Calculated properties

hybrid DFT (HSE06) predicts that CuAu-ordered copper indium disulfide (-1.6% biaxial strain parallel to (001)) has a calculated smallest direct gap of 1.294 eV, a median energy of the optical transitions of 6.541 eV, an energy relative to the unstrained cell of 3.243 meV/atom and a mean in-plane stress, positive in tension of -1.397 GPa. Experiment gives unstrained CuInS2 (tetragonal, I-42d) a band gap of 1.5 eV (direct).